Simulation summary

Calculations on InGaAl₂O₆ [R3, rhombohedral] with MACE-MPA-0 (machine-learned potential) yield an elastic constant C44 of 82.21 GPa, a Poisson's ratio (Hill) of 0.291, a longitudinal sound velocity v_l (polycrystalline) of 7.629 km s⁻¹, a polycrystalline transverse sound velocity of 4.142 km s⁻¹ and an elastic Debye temperature θ_D of 637.6 K.
Calculations on ThNi₂H₂ [P6/mmm, hexagonal] with SevenNet-0 (machine-learned potential) yield an elastic constant C44 of 19.07 GPa, a Poisson's ratio (Hill) of 0.399, a longitudinal sound velocity v_l (polycrystalline) of 4.213 km s⁻¹, a polycrystalline transverse sound velocity of 1.725 km s⁻¹ and an elastic Debye temperature θ_D of 258.1 K.
With PET-OMat-S (machine-learned potential), we obtain for HfSSe [R3m] an elastic constant C44 of 23.64 GPa.
Calculations on Co₄Ag₃Al₇ [P3m1, trigonal] with SevenNet-l3i5 (machine-learned potential) yield an elastic constant C44 of 31.76 GPa, a Poisson's ratio (Hill) of 0.375, a longitudinal sound velocity v_l (polycrystalline) of 5.294 km s⁻¹, a polycrystalline transverse sound velocity of 2.366 km s⁻¹ and an elastic Debye temperature θ_D of 323.8 K.